First-principles data

According to PBE+D3(BJ), AlB7As8 [Imm2] has a formation energy of 0.54 eV per atom.
At the MACE-MPA-0 (machine-learned potential) level, TiRuIrAl [P4mm] (+3.6% biaxial strain in the (110) plane) (remark: without LO-TO splitting) shows a highest zone-center phonon of 320 cm⁻¹.
At the MACE-MPA-0 (machine-learned potential) level, Ti4Nb2CN5 [P-3m1] (remark: without LO-TO splitting) shows a highest zone-center phonon of 649 cm⁻¹.
At the r2SCAN level, AlGaMn<sub>2</sub>Ge<sub>2</sub> [P4mm] shows a magnetic moment of 0.77 μB per atom.